According to DFT-r2SCAN, the Cl–N complex (Cl$_{C}$–N$_{C}$) in 4H-SiC (4H polytype, 0 charge state, C1 symmetry) (remark: the structure may be metastable in r2SCAN) has a ⟨d(N–Si)⟩ over 3 Si neighbors of the defect N of 1.757 Å and a net μ$_{spin}$ of 0 μB.
According to RPBE at r2SCAN's lattice, the N–N complex (N$_{i}$–N$_{i}$) in diamond cubic Si (space group Fd$\bar{3}$m, No. 227) (C_2h configuration in charge state 0) has a ⟨d(N–Si)⟩ (other N of the defect pair, 3 neighbors, 64-site cell, 1 k-point) of 1.751 Å and an average distance between one of the two defect N atoms and 3 neighboring Si atoms (64-site supercell, single k-point) of 1.751 Å.